Simulation summary

At the r2SCAN level, beryllium selenide (space group #216) (fully relaxed (111)[11-2] shear deformation) (remark: on a k-mesh that may miss the band edges) shows a calculated Eg at 0% strain in shear of 3.13 eV, a calculated Eg at 1.4% strain in shear of 3.03 eV, a calculated Eg at 3.5% strain in shear of 2.89 eV, a calculated Eg at 7% strain in shear of 2.66 eV, a calculated Eg at 10.5% strain in shear of 2.45 eV and a calculated Eg at 14% strain in shear of 2.25 eV.